DFT results

an O vacancy near the Al2O3/In-terminated InP(001) interface (2.5 Å into the amorphous Al2O3 from interface 1, the upper cation-terminated (001) face of InP against Al2O3, at a site bonded to 3 Al) was studied in TASK (remark: one site in one model; shallow levels aren't counted; includes a wider rearrangement of the stack; a lower structure may be missing), where its stable charge state for EF from EV to EC in InP equals 2 e.